PET-OMAD-S (machine-learned potential) run on ordered Ta0.5Nb0.5VO5 in P4, under +2.25% shear between [100] and [001] finished: energy relative to the unstrained cell = 0.728 meV/atom, shear stress = 0.791 GPa
DFT-PBEsol run on HfSSe, free-standing 2D crystal, in-plane ε_xx = ε_yy = +1.6% finished: energy relative to the unstrained cell = 5.343 meV/atom, mean in-plane stress, positive in tension = 1.406 N/m
DFT (r2SCAN) run on C5GeSi4Sn2 in Cm, under +4.5% shear between [010] and [100] finished: energy relative to the unstrained cell = 8.319 meV/atom, shear stress = 4.345 GPa
SevenNet-l3i5 (machine-learned potential) run on As2Ga2ScTa in F222, (100) in-plane biaxial strain of +1.5% finished: energy relative to the unstrained cell = 3.785 meV/atom, mean in-plane stress, positive in tension = 2.238 GPa
SevenNet-l3i5 (machine-learned potential) run on R-Nb2O5 in C2/m, +0.5% [010] uniaxial strain finished: energy relative to the unstrained cell = 0.208 meV/atom, uniaxial stress, positive in tension = 0.935 GPa
DFT-PBEsol run on ordered SnS1.25Se0.75 in Cm, under biaxial strain of -3% in the (001) plane, other dimensions fixed finished: energy relative to the unstrained cell = 15.00 meV/atom, mean in-plane stress, positive in tension = -3.473 GPa
DFT-PBEsol run on B20 GeRu in P2_13, (111) in-plane biaxial strain of -2% finished: energy relative to the unstrained cell = 14.83 meV/atom, mean in-plane stress, positive in tension = -8.563 GPa
PET-OMAD-S (machine-learned potential) run on PdPtSi2 in Pmn2_1, (010) in-plane biaxial strain of +2% finished: energy relative to the unstrained cell = 8.037 meV/atom, mean in-plane stress, positive in tension = 4.378 GPa
Stillinger-Weber (force field) run on hexagonal CdTe, (0001) in-plane biaxial strain of +1% finished: energy relative to the unstrained cell = 1.203 meV/atom, mean in-plane stress, positive in tension = 0.558 GPa
Stillinger-Weber (force field) run on ordered Hg0.5Zn0.5S in Cm, +3% axial strain along [010] at fixed cross-section finished: energy relative to the unstrained cell = 7.670 meV/atom, uniaxial stress, positive in tension = 3.588 GPa
PW91 run on AgAl2Ni in R3m, (0001) in-plane biaxial strain of +3% (remark: doubtful) finished: energy relative to the unstrained cell = 14.56 meV/atom
PET-MAD-S 1.6 (machine-learned potential) run on B2 CoGa, +1.6% axial strain along [111] at fixed cross-section finished: energy relative to the unstrained cell = 2.706 meV/atom, uniaxial stress, positive in tension = 4.608 GPa
SevenNet-0 (machine-learned potential) run on SrRuO3 in I4/mcm, +1.2% uniaxial strain along [100] finished: energy relative to the unstrained cell = 0.656 meV/atom, uniaxial stress, positive in tension = 1.402 GPa
MACE-MPA-0+D3(BJ) (machine-learned potential) run on 1T-SnSe2 in P-3m1, -2.25% uniaxial strain along [0001], other dimensions held finished: energy relative to the unstrained cell = 0.953 meV/atom, uniaxial stress, positive in tension = -0.528 GPa
DFT-PBEsol run on ordered Sn0.5Ge0.5Se0.5Te0.5 in Pmm2, under biaxial strain of +1.5% in the (001) plane, other dimensions fixed finished: energy relative to the unstrained cell = 4.186 meV/atom, mean in-plane stress, positive in tension = 1.694 GPa
DFT (r2SCAN) run on ordered AlAs0.875Sb0.125 in Pm, -2.4% [010] uniaxial strain finished: energy relative to the unstrained cell = 5.123 meV/atom, uniaxial stress, positive in tension = -2.906 GPa
DFT-PBE run on Al4CuInS8 in R3m, (11-20) in-plane biaxial strain of -0.5% finished: energy relative to the unstrained cell = 0.527 meV/atom, mean in-plane stress, positive in tension = -0.821 GPa
PW91 run on AgAsO2 in C2, +1% [001] uniaxial strain finished: energy relative to the unstrained cell = 0.239 meV/atom, uniaxial stress, positive in tension = 0.420 GPa
DFT-PBEsol run on GaS, free-standing 2D crystal, -1.5% in-plane uniaxial strain perpendicular to the shortest lattice vector finished: energy relative to the unstrained cell = 1.835 meV/atom, uniaxial stress, positive in tension = -1.304 N/m
PET-OMat-S (machine-learned potential) run on AuMn2NiSb2 in R3m, under biaxial strain of +1% in the (0001) plane, other dimensions fixed finished: energy relative to the unstrained cell = 2.389 meV/atom, mean in-plane stress, positive in tension = 1.907 GPa
DFT-PBE run on MgSnSeTe in P4/mmm, +1.5% uniaxial strain along [110] finished: energy relative to the unstrained cell = 1.694 meV/atom, uniaxial stress, positive in tension = 1.399 GPa
SevenNet-0 (machine-learned potential) run on CaFe4O8Zn in R3m, -3% [1-100] uniaxial strain finished: energy relative to the unstrained cell = 5.161 meV/atom, uniaxial stress, positive in tension = -4.611 GPa
SevenNet-l3i5+D3(BJ) (machine-learned potential) run on rhombohedral LaAlO3 in R-3c, +2% uniaxial strain along [0001] finished: energy relative to the unstrained cell = 4.515 meV/atom, uniaxial stress, positive in tension = 6.591 GPa
SevenNet-l3i5 (machine-learned potential) run on AsClLi6O5 in F-43m, (001) in-plane biaxial strain of +1.5% finished: energy relative to the unstrained cell = 1.499 meV/atom, mean in-plane stress, positive in tension = 1.329 GPa